* Sr2AcBiO6 (P21/c): r2SCAN with spin–orbit coupling SOC-induced valence-band spin splitting 0.00 meV, valence-band linear Rashba/Dresselhaus spin-splitting coefficient 0.00 eV Å, conduction-band spin splitting 0.00 meV, k-linear conduction-band spin-splitting coefficient 0.00 eV Å
* CuBa$_2$O$_2$F (R-3m, No. 166): r2SCAN with spin–orbit coupling SOC-induced valence-band spin splitting 0.00 meV, valence-band linear Rashba/Dresselhaus spin-splitting coefficient 0.00 eV Å, conduction-band spin splitting 0.00 meV, k-linear conduction-band spin-splitting coefficient 0.00 eV Å
* ferroelectric lead bismuth niobate: r2SCAN with spin–orbit coupling SOC-induced valence-band spin splitting 0.00 meV, conduction-band spin splitting 62 meV, k-linear conduction-band spin-splitting coefficient 0.46 eV Å
* K4YAc3O8 (R-3m): r2SCAN with spin–orbit coupling SOC-induced valence-band spin splitting 0.00 meV, valence-band linear Rashba/Dresselhaus spin-splitting coefficient 0.00 eV Å, conduction-band spin splitting 0.00 meV, k-linear conduction-band spin-splitting coefficient 0.00 eV Å
* Ba$_4$NaP$_3$O (I4/mcm, No. 140): r2SCAN with spin–orbit coupling SOC-induced valence-band spin splitting 0.00 meV, valence-band linear Rashba/Dresselhaus spin-splitting coefficient 0.00 eV Å, conduction-band spin splitting 0.00 meV, k-linear conduction-band spin-splitting coefficient 0.00 eV Å
* Ta$_2$O$_9$Te$_2$ (P2$_1$/c, No. 14): r2SCAN with spin–orbit coupling SOC-induced valence-band spin splitting 0.00 meV, valence-band linear Rashba/Dresselhaus spin-splitting coefficient 0.00 eV Å, conduction-band spin splitting 0.00 meV, k-linear conduction-band spin-splitting coefficient 0.00 eV Å
* C$_6$H$_6$AgNO$_3$S (P2$_1$/c, No. 14): r2SCAN with spin–orbit coupling SOC-induced valence-band spin splitting 0.00 meV, valence-band linear Rashba/Dresselhaus spin-splitting coefficient 0.00 eV Å, conduction-band spin splitting 0.00 meV, k-linear conduction-band spin-splitting coefficient 0.00 eV Å
* Fr2SnBrCl5 (I4mm): r2SCAN with spin–orbit coupling SOC-induced valence-band spin splitting 0.00 meV, conduction-band spin splitting 0.00 meV
* AcI$_2$Br (Cmcm, No. 63): r2SCAN with spin–orbit coupling SOC-induced valence-band spin splitting 0.00 meV, valence-band linear Rashba/Dresselhaus spin-splitting coefficient 0.00 eV Å, conduction-band spin splitting 0.00 meV, k-linear conduction-band spin-splitting coefficient 0.00 eV Å
* KV2SbO8 (C2/m): r2SCAN with spin–orbit coupling SOC-induced valence-band spin splitting 0.00 meV, valence-band linear Rashba/Dresselhaus spin-splitting coefficient 0.00 eV Å, conduction-band spin splitting 0.00 meV, k-linear conduction-band spin-splitting coefficient 0.00 eV Å
* K3Bi2ScSe6 (C2/m): r2SCAN with spin–orbit coupling SOC-induced valence-band spin splitting 0.00 meV, valence-band linear Rashba/Dresselhaus spin-splitting coefficient 0.00 eV Å, conduction-band spin splitting 0.00 meV, k-linear conduction-band spin-splitting coefficient 0.00 eV Å
* BCT-zinc oxide: r2SCAN with spin–orbit coupling SOC-induced valence-band spin splitting 0.00 meV, valence-band linear Rashba/Dresselhaus spin-splitting coefficient 0.00 eV Å, conduction-band spin splitting 0.00 meV, k-linear conduction-band spin-splitting coefficient 0.00 eV Å